{"formula": "reaction dmap* → CH3N(CH3)CH2C(CH3)O* + H* on Ni(111)", "case": "dmap: 1-dimethylamino-2-propoxide", "xc": "optB88-vdW//rev-vdW-DF2", "remark": "the same calculation in rev-vdW-DF2 missed its lab check", "reaction barrier measured from the adsorbed reactant [eV]": 0.97}
{"formula": "dissociation step *CH3C(O)2CHC(C)O → *CH3C(CH)(O)O + *CCO on the (10-11) facet of Ru", "xc": "harmonic transition-state theory on r2SCAN+rVV10//rev-vdW-DF2", "remark": "the same calculation in rev-vdW-DF2 missed its lab check on barriers", "decadic logarithm of the forward rate coefficient in s⁻¹ at 200 °C": 0.5, "decadic logarithm of the forward rate coefficient in s⁻¹ at 300 °C": 2.9, "decadic logarithm of the forward rate coefficient in s⁻¹ at 400 °C": 4.6, "log10(k_rev/s⁻¹) at 300 °C, per site at unit coverages": 0.3}
{"formula": "the gas-phase dissociative ionization e⁻ + NbF2 → NbF + F⁺ + 2 e⁻", "xc": "ωB97M-V//ωB97X-D3(BJ)", "remark": "not checked against measurements", "0 K thermochemical threshold energy [eV]": 24.01}
{"formula": "GaN", "sg": "P63mc", "case": "Bi_N at the PSF on the (11-20) plane, 1/2[1-101] translation, in the 0 charge state", "xc": "HSE06 on r2SCAN geometries", "remark": "not checked against measurements", "segregation energy at the site closest to the fault plane (negative = bound) [eV]": -1.276}
{"formula": "initially bare a-HfO2 after replacement of 5.0 O/nm² with F (2 F per O replaced)", "case": "reaction O(surface) + F2(g) → 2 F(surface) + 1/2 O2(g), 1.20 nm² surface cell", "xc": "RPBE//r2SCAN+rVV10", "remark": "not checked against measurements; a rebuilt layer, which a real surface needn't reach; one patch of a glass that a learned potential made", "avg. reaction energy, zero to current coverage [eV]": -4.68}
{"formula": "excess Ru atom in non-crystalline Zr2Al2O7", "case": "total charge +4, E_F halfway between the band edges, sample mean over cells with the metal at each cell's lowest-energy site", "xc": "r²SCAN", "remark": "not checked against measurements; a learned potential made the glass", "solution energy relative to bulk Ru [eV]": 4.01, "solution energy relative to a free Ru atom [eV]": -2.26}
{"formula": "fluorosilicate glass (SiOF) with 7% F (modelled as Si36F8O68)", "case": "reaction Si-O + HF → Si-F + H-O of one molecule with one Si-O bond, at one 1.62 Å bond picked for a low transition state, with the attacked Si bonded to 1 F and 3 O, and the leaving O to 2 Si at an angle of 122° to the bond", "xc": "PBE0-D3(BJ) on r2SCAN+rVV10 geometries", "remark": "the glass is a bond-switching model", "calculated HOMO–LUMO gap at Γ of the initial molecule-free cell [eV]": 8.41, "calculated zone-centre energy gap of the cell before the neighbouring molecule reacts [eV]": 8.37}
{"formula": "conversion of singlet octahedral [GeF3(OH)(H2O)2] to singlet trigonal bipyramidal [GeF3(OH)(H2O)] in aqueous solution", "case": "atom balance closed with H2O(liq)", "xc": "ωB97M-V/SMD//B3LYP-D4 with no outer waters", "remark": "not checked against measurements", "ΔG⦵ at 25 °C [kJ mol⁻¹]": 3.8}
{"formula": "aqueous conversion of [Fe(C2H4O7P2)(H2O)4]²⁻ (octahedral, quintet, ligand bound by 2 phosphoryl O, protonated at alcohol O) to [Fe(C2H5O7P2)(OH)(H2O)2]²⁻ (trigonal bipyramidal, quintet, ligand bound by 2 phosphoryl O, protonated at alcohol O and phosphoryl O)", "case": "balanced by liquid water; ligand, in any protonation state: 1-hydroxyethane-1,1-diphosphonate", "xc": "PBE0-D3(BJ)/SMD//B3LYP-D4 with no outer waters", "remark": "not checked against measurements", "ΔG⦵ at 25 °C [kJ mol⁻¹]": 3.5}
{"formula": "WO3", "sg": "P21/c", "case": "Mg on W's site", "xc": "HSE", "remark": "this charge state isn't settled", "r_min(Mg–O), charge state q = +1 [Å]": 1.87, "distance of the Mg atom from the lattice site, charge +1 [Å]": 0.64, "r_min(Mg–O), charge state q = -1 [Å]": 1.90, "distance of the Mg atom from the lattice site, charge -1 [Å]": 0.47, "r_min(Mg–O), charge state q = -4 [Å]": 1.98, "distance of the Mg atom from the lattice site, charge -4 [Å]": 0.08}
{"formula": "amorphous InGaZnO4 of low density (5.24 g/cm³)", "case": "O atom (bonded to 2 In, 1 Ga and 1 Zn; 2.76 Å from the defect) at an O vacancy (charge +2; the missing O was bonded to 1 In, 1 Ga and 2 Zn; nearest metals In at 2.3 Å, Zn at 2.4 Å, Zn at 2.5 Å, Ga at 2.8 Å and Zn at 3.4 Å)", "xc": "r²SCAN", "remark": "not checked against measurements; a learned potential made the glass; without the cell's charged background, about 0.2 eV higher per unit of positive charge; with the core hole its sign may differ", "initial-state chemical shift of the O 1s binding energy from its mean in the defect-free film [eV]": 1.12, "initial-state O 1s core-level binding energy shift relative to the same atom in the defect-free structure [eV]": 0.51}
{"formula": "clean Cu(111) surface", "case": "reaction HfCp2Cl2 → Hf(C5H5)2Cl* + Cl* (HfCp2Cl2 = dichlorobis(cyclopentadienyl)hafnium) at a full inhibitor layer of acetylacetone (enol) (bound by Hacac → C5H7O2* + ½ H2; 2.7 per nm²), less one molecule per cell,, 1.48 nm² supercell", "xc": "r2SCAN+rVV10", "remark": "the inhibitors move aside, over an unknown barrier", "reacting Hf-Cl distance at the transition state [Å]": 3.28, "reacting Hf-Cu distance at the transition state [Å]": 3.20, "reacting Cl-Cu distance at the transition state [Å]": 2.51}
{"formula": "second intermediate in the aqueous cleavage of the Si-O bond of SiF3-OSi(OH)3 (a cluster model of SiO2) by NH2OH (by its O)", "case": "3 further explicit waters, etchant at 1 mol/L, associative path; at this point: adduct", "xc": "ωB97M-V/SMD//B3LYP-D4", "Wiberg index of the scissile Si–O bond to the leaving group": 0.57, "IAO charge on the central Si atom [e]": 1.94, "intrinsic atomic orbital (IAO) charge of the departing oxygen [e]": -1.04}
{"formula": "BHBr2(ads) → BHBr(ads) + Br(ads) on the W(110) surface", "xc": "harmonic transition-state theory on optB88-vdW//rev-vdW-DF2", "remark": "the same calculation in rev-vdW-DF2 missed its lab check on barriers", "decadic logarithm of the forward rate coefficient in s⁻¹ at 200 °C": 12.0, "decadic logarithm of the forward rate coefficient in s⁻¹ at 300 °C": 12.2, "decadic logarithm of the forward rate coefficient in s⁻¹ at 400 °C": 12.2, "log10(k_rev/s⁻¹) at 300 °C, per site at unit coverages": 2.4, "log10 of the reaction probability per incident gas molecule at 300 °C": 0.0}
{"formula": "OH⁻-induced Si–Si cleavage of SiF3-Si(SiH3)3 in water (cluster model for Si)", "case": "3 additional explicit water molecules, 1 M etchant, associative mechanism", "xc": "ωB97M-V/C-PCM//B3LYP-D4", "remark": "this method missed its lab check; no saddle was found, so a constrained structure stands in for it; in ωB97M-V/SMD it lies below a neighboring minimum, so is no barrier from that side", "ΔG at 25 °C from the separated reactants to the first transition state (Si–O bond formation with hydrogen transfer) [kJ mol⁻¹]": 36.7}
{"formula": "isolated neutral Ta–Pt atom pair", "case": "for the lowest-energy unrestricted determinant found", "xc": "scalar-relativistic ωB97M-V", "remark": "unlike r2SCAN's", "excess of α over β electrons at an interatomic distance of 1.4 Å": 1}
{"formula": "dissociation of an isolated TiClBr3 molecule into TiBr3 and Cl⁻ upon capture of a free electron", "xc": "B2GP-PLYP-D3(BJ)//ωB97X-D3(BJ)", "remark": "not checked against measurements", "0 K thermochemical threshold energy [eV]": 0.62}
{"formula": "hexagonal La2O3", "case": "Mn_La, net spin moment: 3 μB for charge +1, 4 μB for charge 0, metastable defect configuration for charge 0", "xc": "HSE", "remark": "one charge is never the lowest (negative U); the host also self-traps holes; from an extrapolated curve; such barriers missed their lab check, and real ones can be far lower", "E_b,p (classical, CC diagram, q = 0 before capture) [eV]": 0.01}
{"formula": "polar orthorhombic (Pca21) ZrO2 with Sr on 3.12% of the cation sites and compensating vacancies on 1.56% of the O sites", "case": "(001) film at +2% biaxial strain, one quasi-random Zr31SrO63 cell", "xc": "r2SCAN+rVV10", "volume per cation [Å^3]": 35.12, "avg. polar displacement of anions vs. ideal fluorite lattice sites [Å]": 0.255, "average biaxial film stress σ_f (compressive negative) [GPa]": 7.6}
{"formula": "Ru monomer on a monolayer of Nb strained pseudomorphically to Ta(110)", "xc": "GGA-PBEsol", "remark": "the same calculation in r2SCAN+rVV10 missed its lab check on metal adatoms; the added element's arrangement is assumed", "adatom binding energy relative to the free atom (negative = bound) [eV]": -7.161}
{"formula": "clean Ru(0001) vs. amorphous HfO2 with 6.7 OH/nm²", "case": "initial uptake of (cyclopentadienyl)tris(dimethylamido)hafnium after the inhibitor butanal (100 Pa; a layer with a one-molecule gap in each cell wherever it stays), precursor partial pressure 10 Pa", "xc": "transition-state theory on r2SCAN+rVV10 (no better than guessing on published processes)", "remark": "this method missed its lab check on sticking probabilities; first steps on ideal surfaces, not a film's selectivity; one patch of a glass that a learned potential made; this approach missed its lab check on selectivity; uptake on HfO2 is rough; uptake on Ru(0001) may be too high", "log10 of the uptake rate ratio of Ru(0001) to HfO2 at 150 °C": -3.3, "log10 of the uptake rate ratio of Ru(0001) to HfO2 at 250 °C": -4.7, "log10 of the uptake rate ratio of Ru(0001) to HfO2 at 350 °C": -5.7}
{"formula": "amorphous In-Ga-Zn-O (In:Ga:Zn = 2:2:1)", "case": "O atom (bonded to 1 Ga and 2 Zn; 3.21 Å from the defect) at interstitial H (charge -1; as H on metal; nearest metals Zn at 1.8 Å, In at 1.8 Å, Ga at 2.5 Å, Ga at 3.1 Å and In at 3.2 Å)", "xc": "HSE06 on r2SCAN geometries", "remark": "such values missed their lab check; a learned potential made the glass; usually not the lowest form at this charge", "nuclear quadrupole coupling constant C_Q of ¹⁷O [MHz]": 3.21}
{"formula": "wurtzite AlN", "sg": "P63mc", "case": "B on Al's site next to O on N's site, charge -1, atom: O with 3 Al at 1.81 to 1.83 Å, part of the defect", "xc": "PBEsol ΔSCF on r2SCAN geometries", "remark": "such values missed their lab check", "O 1s core-level binding energy shift relative to substitutional O on the N site in charge state +1 [eV]": -2.05}
{"formula": "α-quartz SiO2", "case": "V_Si-As_Si, q = -3", "xc": "r²SCAN", "remark": "such values missed their lab check; an unsure alignment", "O 1s E_B(defective) − E_B(pristine) in the initial-state picture for an atom 3.1 Å from the defect centre [eV]": -2.08, "O 1s E_B(defective) − E_B(pristine) in the initial-state picture for an atom 4.0 Å from the defect centre [eV]": -2.90, "oxygen 1s initial-state core-level shift (CLS) in binding energy with respect to the pristine crystal, for the one atom with the lower value among 2 inequivalent types 4.6 Å from the center of the defect [eV]": -5.40, "O 1s BE shift vs. defect-free bulk in the initial-state approximation (single atom 4.6 Å from the defect centre, higher-valued of 2 environments at this distance) [eV]": -2.62, "O 1s E_B(defective) − E_B(pristine) in the initial-state picture for an atom 5.0 Å from the defect centre [eV]": -0.95, "O 1s E_B(defective) − E_B(pristine) in the initial-state picture for an atom 5.2 Å from the defect centre [eV]": -1.02}